Simulation summary

rev-vdW-DF2//r2SCAN+rVV10 gives the reaction Ru(EtCp)2 → C14H17Ru* + H* (by C-H scission; Ru(EtCp)2 = bis(ethylcyclopentadienyl)ruthenium) at a full inhibitor layer of chlorotrimethylsilane (bound by SiMe3Cl → SiC3H8Cl* + ½ H2; 1.9 per nm²), less one molecule per cell, on Ru (0001), bare (1.57 nm² cell) (remark: not checked against measurements; the inhibitors move aside, over an unknown barrier; the reference layer relaxed to a lower form) a final-state energy with products adsorbed, relative to reactants at infinite separation of -1.31 eV.
rev-vdW-DF2 predicts that the MoO2Br2 + Al → MoO2Br + AlBr reaction with all species adsorbed on Mo(110) (remark: this method puts whole depositions too far uphill) has an energy change of the surface reaction, each species adsorbed on its own of 0.34 eV.
r2SCAN+rVV10 predicts that the reaction Ru(cymene)(chd·H)* + H2 → RuH(cymene)* + chd·H2 on methylated amorphous SiO2 (a model of SiOCH), with 2.8 Si-CH3 and 1.4 OH per nm², carrying the product of O-H* + Ru(cymene)(chd) → O-Ru(cymene)(chd·H)* (1.45 nm² cell) (remark: not checked against measurements; one patch of a glass that a learned potential made; the slab may have a lower form) has a final-state energy with products adsorbed, relative to reactants at infinite separation of 0.02 eV, a ΔE_r for non-interacting reactants going to non-interacting products of 0.48 eV and a gaseous product desorption energy of 0.46 eV.
r2SCAN+rVV10 predicts that the etch step (*Si)SiF3 + H2O(g) → *SiH + SiF3(OH)(g) (H2O breaking the last Si-Si back bond; once the site has reacted with 2 F2) on F/Si(100)-(2×1) with F-Si-Si-F dimers (1.18 nm² cell) (remark: not checked against measurements; may include the relief of strain in an etched pit) has a ΣE(isolated products) − ΣE(isolated reactants) of -1.12 eV, an energy of the adsorbed products relative to the separated reactants of -1.67 eV and an E_des of the gaseous product of 0.55 eV.
rev-vdW-DF2 gives decomposition of adsorbed SiH3SiH2 to adsorbed SiH3 and adsorbed SiH2 on Ni/Si-terminated NiSi(111) (remark: not checked against measurements) an energy change of the surface reaction, each species adsorbed on its own of -0.59 eV.
optB88-vdW//r2SCAN+rVV10 predicts that the reaction Ru(chd)(CO)3 → Ru(chd)(CO)2* + CO (Ru(chd)(CO)3 = tricarbonyl(1,3-cyclohexadiene)ruthenium) on β-Si3N4(0001) with 6.0 OH and 6.0 NH per nm² (1.50 nm² cell) (remark: not checked against measurements; the slab has a lower form) has a final-state energy with products adsorbed, relative to reactants at infinite separation of 0.57 eV, a ΔE_r for non-interacting reactants going to non-interacting products of 0.76 eV and a gaseous product desorption energy of 0.19 eV.
rev-vdW-DF2 predicts that MoOBr4* dissociation to MoOBr3* and Br* on the Mo/N termination of β-Mo2N(001) (remark: this method puts whole depositions too far uphill) has an energy change of the surface reaction, each species adsorbed on its own of -1.15 eV.
r2SCAN+rVV10//rev-vdW-DF2 predicts that the Ir(211) surface reaction between an adsorbed hfac ligand and N2H4* that produces H(hfac)* and NH2NH* (Hhfac: hexafluoroacetylacetone (enol), hfac: hexafluoroacetylacetonate) (remark: not checked against measurements) has an energy change of the surface reaction, each species adsorbed on its own of -0.22 eV.